First-principles data

transition-state theory on r2SCAN+rVV10 gives trichloro(cyclopentadienyl)hafnium adsorbed on a full inhibitor layer of (dimethylamino)trimethylsilane (bound by SiMe3(NMe2) + H* → SiC3H9* + C2H7N; 2.5 per nm²) on amorphous HfO2 with 6.7 OH per nm² (1.19 nm² cell) (remark: not checked against measurements; one patch of a glass that a learned potential made; with estimated vibrations) a Arrhenius activation energy of molecular desorption (250 °C) of 0.64 eV, a log10 of the prefactor of molecular desorption in s⁻¹ (250 °C) of 17.8, a log10 of the rate constant of molecular desorption in s⁻¹ (150 °C) of 10.1, a log10 of the rate constant of molecular desorption in s⁻¹ (250 °C) of 11.6 and a log10 of the rate constant of molecular desorption in s⁻¹ (350 °C) of 12.5.
transition-state theory on optB88-vdW//r2SCAN+rVV10 predicts that bis(cyclopentadienyl)dihydridomolybdenum adsorbed on amorphous TiO2 with 4.1 OH per nm² (1.46 nm² cell) (remark: not checked against measurements; one patch of a glass that a learned potential made) has a Arrhenius activation energy of molecular desorption (250 °C) of 1.39 eV, a log10 of the rate constant of molecular desorption in s⁻¹ (150 °C) of 0.7, a log10 of the rate constant of molecular desorption in s⁻¹ (250 °C) of 3.9, a log10 of the rate constant of molecular desorption in s⁻¹ (350 °C) of 6.0 and a log10 of the rate constant of molecular desorption in s⁻¹ (450 °C) of 7.5.